Simulation summary

r²SCAN predicts that the Σ11 (332)[1-10] symmetric tilt grain boundary in rock-salt MgO has a shortest Mg-Mg distance of 2.65 Å, a shortest Mg-O distance of 1.89 Å and a shortest O-O distance of 2.67 Å.